Simulation summary

- tetragonal molybdenum digermanide, under +3% shear between [001] and [100]: PET-MAD-S 1.6 (machine-learned potential) (remark: without LO-TO splitting) highest Γ-point phonon frequency 253 1/cm
- Hg2Mg3S2Te3 [Imm2]: r²SCAN effective mass of electrons 0.13 m_e
- MgZr3 [Pmmn]: GGA-PBEsol elastic Debye temperature θD 336.7 K
- vacancy-ordered double perovskite rubidium hexachlorotitanate [Fm-3m]: GGA-PBEsol (remark: without LO-TO splitting) highest Γ-point phonon frequency 329 1/cm
- AgMg2GaO4 [I-42m]: r²SCAN effective mass of electrons 0.31 m_e
- SnZn4Se2Te3 [R3m]: GGA-PBEsol lowest q = 0 optical phonon frequency ν_opt (minus sign if imaginary) 12.68 1/cm
- Li2ZnSiS4 [Pmn21]: GGA-PBEsol mean atomic volume 19.0 Å³ per atom
- TiV2C2 [Immm]: GGA-PBEsol lowest q = 0 optical phonon frequency ν_opt (minus sign if imaginary) 223.5 1/cm, total EPC strength λ 0.218, mean free path of electrons at 300 K 10.12 nm